Computed values

Task: estimate the rev-vdW-DF2 result for the band of the symmetric N-H stretch of weakly hydrogen-bonded NH2 bonded to Si (the higher in wavenumber of 2 such; 4 modes per cell) on alpha-cristobalite SiO₂ (101) surface carrying 4.9 × 10¹⁴ NH₂/cm² (1.6 nm² cell) (remark: one of several forms of this termination).
Answer: mean length of the stretching bonds 1.026 Å

Q: What does DFT (PBEsol) give for the band of the Si-H stretch of SiH bonded to three Si (8 modes per cell) on Si(100)-(2×1), with one H on each dimer atom (1.2 nm² cell)?
A: The mean length of the stretching bonds is 1.506 Å.